DFT results

r2SCAN predicts that LaFe2Ge2 (space group I4/mmm) has a mass density of 7.18 g/cm^3, a decomposition energy (negative if stable) of 43 meV atom⁻¹, a cohesive energy of 4.64 eV per atom and an electronic density of states at the Fermi level N(EF) of 0.55 per eV per atom.
LDA predicts that AlZr2C MAX phase (compare: mixture) has a volume V calculated within the local density approximation (LDA) of 16.66 A^3/atom and a formation energy in the local density approximation of -0.703 eV per atom.
r²SCAN+rVV10 gives RbAuS3 (space group C2/c) (remark: with spin-orbit coupling) a decomposition energy (negative if stable) of 46 meV atom⁻¹.
r2SCAN gives the Sn6SiO8 (111) surface (space group F-43m, #216) a surface energy γ of 0.5 J/m².
r²SCAN+rVV10 predicts that Nd3Mg2Sb3 (space group P63/mcm) (remark: 4f moments left out) has a net spin moment of 0.0 μB per atom.
r2SCAN gives Co4MnTh (space group Cmmm, #65) a V/N of 15 A^3/atom.
r²SCAN+rVV10 predicts that the CrSCl (001) surface (space group Pmmn, #59) has a surface energy γ of 0.1 J/m².
Boltzmann equation in r²SCAN+rVV10, with Te's mass set to 72.6 predicts that Ga2GeTe (space group I-42d) (temperature: 300, mass of: Te, mass: 72.6) has a wave-like tunneling fraction of the lattice thermal conductivity at 300 K from the Boltzmann transport equation in r2SCAN with the mass of one element altered of 1.52 %, a r2SCAN BTE 4ph share of heat-carrying phonon scattering at T = 300 K with mass substitution on one element of 10.9 %, a phonon MFP at 50% κL accumulation at 300 K from the r2SCAN BTE with the atomic mass of one element modified of 117.5 nm, a BTE-calculated LTC along the a axis at 300 K using r2SCAN with one element assigned a different mass of 11.57 W m-1 K-1, a κl,b (300 K, BTE, r2SCAN, mass substitution on one element) of 11.57 W m-1 K-1 and a lattice thermal conductivity along the c axis at 300 K (BTE, r2SCAN, one element's mass modified) of 10.54 W m-1 K-1.
r²SCAN+rVV10 predicts that KNa2GdBr6 (space group R3) has a mass density of 3.70 g/cm^3, a decomposition energy (negative if stable) of 33 meV atom⁻¹ and a cohesive energy of 3.59 eV per atom.
Boltzmann equation in the hybrid HSE06 gives ZnInAsTe (space group Pmn21) (temperature: 300) an average lattice thermal conductivity at 300 K (HSE06) of 11.32 W m-1 K-1, a lowest principal lattice thermal conductivity (LTC) at 300 K from an HSE06 phonon BTE calculation of 10.40 W m-1 K-1, a ratio of maximum to minimum directional lattice thermal conductivity at 300 K from the Boltzmann transport equation with HSE06 of 1.22, a phonon ⟨Γ/ω⟩ at 300 K (HSE06, BTE) of 1.26 % and a proportion of lattice thermal conductivity due to interband phonon tunnelling at 300 K (Boltzmann transport, HSE06) of 0.77 %.
r2SCAN predicts that Ca3AlN3 (space group P21/c) has a V/N of 15 A^3/atom.
isotropic Eliashberg theory in r²SCAN predicts that Tc2Si (space group Pnma, #62) (spin-orbit: if heavy) has a superconducting critical temperature Tc (isotropic Migdal–Eliashberg, r2SCAN, with any spin–orbit coupling correction) of 7.2 K.